When S on N's site next to a vacancy of N in wurtzite AlN (space group P63mc) (charge +1, spin 1/2, about C1 symmetry, nucleus: Al with 4 N at 1.88 to 1.89 Å, 6.02 Å from the atom with the most spin) is calculated with HSE, the e²qQ/h of ²⁷Al is 2.30 MHz, the EFG asymmetry parameter η is 0.40, the spin density integrated over the atom's Voronoi cell is 0.007 electrons, the local s-channel spin population (PAW-sphere projection) is 0.002 electrons, the p-orbital spin population in the atom's PAW sphere is 0.003 electrons and the Nd↑ − Nd↓ in the atom's PAW sphere is 0.001 electrons. We ran HSE on molybdenum in an interstitial position in alpha-Al₂O₃ (charge +2, spin 1, about S6 symmetry, nucleus: Al with 6 O at 1.79 to 2.13 Å, 2.3 Å from the atom with the most spin, mean of 2 alike) and found that its e²qQ/h of ²⁷Al is -7.21 MHz, its EFG asymmetry parameter η is 0.00, its spin density integrated over the atom's Voronoi cell is 0.000 electrons, its local s-channel spin population (PAW-sphere projection) is -0.004 electrons and its p-orbital spin population in the atom's PAW sphere is -0.004 electrons.